Calculated properties

Formula & Symmetry & Case & Method & Remark & Result \\
\hline
hydroxylated rutile SnO$_2$(110) with 4.7 terminal and 4.7 bridging OH groups per nm² & - & reaction OH* + EtOH → OEt* + H2O (surface group's replacement), 1.29 nm² cell & r2SCAN+rVV10 & not checked against measurements; a lower path may exist; sensitive to the slab's thickness & activation energy from the adsorbed state 0.96 eV; E$_{TS}$ − E(separated reactants) 0.23 eV; activation energy of the reverse reaction starting from the adsorbed products 0.80 eV \\
Ti(N(CH$_3$)$_2$)Cl$_2$* → TiCl$_2$* + N(CH$_3$)$_2$* on the Si/Ti-terminated Ti$_5$Si$_3$(0001) surface & - & - & rev-vdW-DF2 & this method puts whole depositions too far uphill; the program warned about an electronic state & reaction energy E$_{rxn}$, non-interacting separate adsorbates -0.04 eV \\
alpha-aluminum(III) oxide & R$\bar{3}$c & Ta at the Al position, charge -3, spin 1/2, about C1 symmetry, nucleus: Al with 3 O at 1.83 to 1.93 Å, 2.54 Å from the atom with the most spin & PBEsol on HSE06 geometries & this charge is never the stable one; the isotropic part lacks core polarization & ²⁷Al isotropic hyperfine coupling constant 6.40 MHz; ²⁷Al anisotropic hyperfine constant b (A∥ = a + 2b) 3.90 MHz \\
Al(CH$_3$)F* → Al(CH$_3$)* + F* on the Al-terminated NiAl(100) surface & - & - & rev-vdW-DF2 & this method missed its lab check & reaction barrier measured from the adsorbed reactant 0.38 eV \\
2H-tungsten(IV) selenide & P6$_3$/mmc & N-Re pair (N$_{\mathrm{Se}}$–Re$_{\mathrm{W}}$), 2H polytype, at the measured lattice, charge 0, atom: Re with 1 N at 2.03 Å and 5 Se at 2.51 to 2.53 Å, part of the defect & PBEsol ΔSCF on r2SCAN geometries & such values missed their lab check, which had only other elements; the frozen core may make Re's shifts too large & Re 4f core-level binding energy shift relative to substitutional Re on the W site in charge state +1 -0.23 eV \\
wurtzite gallium mononitride & P6$_3$mc & B-Li pair (B$_{\mathrm{Ga}}$–Li$_{\mathrm{Ga}}$), net spin 1 μB at charge -1 and 0 μB at charge -2 & r2SCAN + one-dimensional multiphonon theory with HSE06 coupling & depends on where the coupling is taken; such values missed their lab check badly, and real capture can be far faster & σ$_n$ (direct multiphonon, 300 K, q = -1) 2e-22 cm² \\
monoclinic hafnium(IV) oxide & P2$_1$/c & vacancy-H pair (V$_{\mathrm{Hf}}$–H$_{\mathrm{i}}$), net spin 1 μB at charge -2 and 0 μB at charge -3 & HSE06 & one charge is never the lowest (negative U); the carrier changes its orbital on the way; one vibration describes it poorly; the host also self-traps holes; from an extrapolated curve; such barriers missed their lab check, and real ones can be far lower & classical hole capture barrier at charge -3 from the configuration coordinate diagram 0.03 eV \\
reaction Ru(C2H5)Cp(CO)2* + O* → Ru(CH3CH)Cp(CO)2* + OH* on Ru(10-11) & - & - & r2SCAN+rVV10//rev-vdW-DF2 & this method puts whole depositions too far uphill; an adsorbate's ring lies on the surface, and has nearly left its metal & reaction energy E$_{rxn}$, non-interacting separate adsorbates -0.58 eV \\
protonolysis reaction Rh(OH)$_2$F$_4$(g) + H$_2$O(g) → Rh(OH)$_3$F$_3$(g) + HF(g) & - & - & ωB97M-V//ωB97X-D3(BJ) & this method missed its lab check on transition metals' reaction enthalpies & enthalpy change of the reaction at 298 K -15.0 kJ mol⁻¹; molar Gibbs energy change on reaction at 100 °C and a pressure of 1 bar -10.4 kJ mol⁻¹; molar Gibbs energy change on reaction at 200 °C and a pressure of 1 bar -9.2 kJ mol⁻¹; molar Gibbs energy change on reaction at 300 °C and a pressure of 1 bar -8.1 kJ mol⁻¹; molar Gibbs energy change on reaction at 400 °C and a pressure of 1 bar -7.0 kJ mol⁻¹ \\
initially bare MgO(100), after replacing 8.5 O per nm² by S & - & reaction O(surface) + H2S(g) → S(surface) + H2O(g), 1.41 nm² cell & r2SCAN+rVV10 & not checked against measurements; a rebuilt layer, which a real surface needn't reach & average reaction energy from zero to this coverage 0.83 eV; mean reaction energy between 5.7 nm⁻² and this coverage 1.03 eV \\
thermal ALD of Cu on Cu(111) from Cu(hfac)(cod), then NH3, then H2 & - & doses: 10 Pa for 2 s then 100 Pa for 10 s then 100 Pa for 10 s, with 5 s purges, cod: 1,5-cyclooctadiene, hfac: hexafluoroacetylacetonate & a mean-field microkinetic model on rev-vdW-DF2 (worse than guessing on published processes) & this model missed its lab check; the precursor already loosens a ligand as it lands; the model has no sink for the precursor's carbon, so any that stays limits growth; self-limited growth & net growth per cycle (GPC) of Cu at 400 °C 3.0 atoms/nm² \\
CuAu-ordered AlGaAs$_2$ & P$\bar{4}$m2 & Ba at the Al position, an ordered alloy & HSE06 & not checked against measurements & (+/0) donor level above the valence band 0.27 eV; (+/0) donor level below the conduction band 1.58 eV; (0/-) acceptor level above the valence band 0.75 eV; (0/-) acceptor level below the conduction band 1.10 eV \\
GeSe in the amorphous state & - & reaction Ge-Ge + CH3OH → Ge-OCH3 + H-Ge of one molecule with one Ge-Ge bond, mean over 3 typical bonds & r2SCAN+rVV10 & this method missed its lab check on reaction energies; a learned potential made the glass; many such bonds gave no path; at some sites the attacked bond doesn't fully break; at some sites it includes a lasting rearrangement of the glass & product-state energy with the free molecule plus empty glass as the zero of energy (negative = more stable) 1.13 eV \\
a shorted capacitor of polar (Pca21) Hf0.5Zr0.5O2 (001) between Ti-ended TiC(111) electrodes & - & 8 cation planes thick, ordered alloy, rock-salt TiC strained to fit the film, abrupt single-domain model, polarization counted from cubic fluorite & r2SCAN+rVV10 & the same calculation in HSE06 missed its lab check; the film became distorted at an interface & electron barrier height for polarization directed away from the interface 0.82 eV; Φ$_n$ (P pointing toward the interface) 0.35 eV \\
monoclinic gallium sesquioxide & - & Hf-Mg pair (Hf$_{\mathrm{Ga}}$–Mg$_{\mathrm{Ga}}$), charge +1, spin 1/2, on the Ga site with 6 O at a mean 2.00 Å and the Ga site with 6 O at a mean 2.00 Å, about C1 symmetry, nucleus: O with 2 Ga at 1.92 to 2.09 Å and 1 Mg at 2.12 Å, with the most spin & HSE06 & - & ¹⁷O principal hyperfine coupling constant (smallest in magnitude) 75.2 MHz; ¹⁷O HFC principal value A$_{ii}$ (second largest in magnitude) 77.7 MHz; largest-magnitude principal value of the ¹⁷O hyperfine tensor -311 MHz; core-polarization contribution to the ¹⁷O isotropic hyperfine coupling constant 110 MHz \\
TiTaN2 & I41/amd & V migration by the interstitial mechanism, an ordered alloy & optB86b-vdW on r2SCAN geometries & not checked against measurements & migration barrier in all three dimensions 0.81 eV; dissolution energy of V at the rate-limiting saddle point (reference: bulk vanadium) 7.19 eV \\